{"formula": "SnPbSi6C4Ge4", "sg": "Pm", "xc": "PW91", "remark": "doubtful: it includes the strain energy of another functional's geometry", "formation energy [eV/atom]": 0.41}
{"formula": "NaInS2", "sg": "R-3m", "xc": "GGA-PBE", "remark": "doubtful: it includes the strain energy of another functional's geometry", "formation energy [eV/atom]": -0.89}
{"formula": "Zr4TaC5", "sg": "I4/mmm", "xc": "GGA-PBEsol", "formation energy [eV/atom]": -0.89}
{"formula": "marcasite-type ruthenium diarsenide", "xc": "GGA-PBE", "formation energy [eV/atom]": -0.38}
{"formula": "TiPtSiGe", "sg": "Pmn21", "xc": "GGA-PBEsol", "remark": "doubtful: it includes the strain energy of another functional's geometry", "formation energy [eV/atom]": -0.59}
{"formula": "ordered In1.5Ga0.5O3", "sg": "R3", "xc": "GGA-PBE", "remark": "doubtful: it includes the strain energy of another functional's geometry", "formation energy [eV/atom]": -1.54}
{"formula": "CoNi2Si6", "sg": "Immm", "xc": "PET-OMat-S (machine-learned potential)", "formation energy [eV/atom]": -0.41}
{"formula": "Heusler MnNi2Sb", "sg": "Fm-3m", "xc": "PET-OMat-S (machine-learned potential)", "formation energy [eV/atom]": -0.13}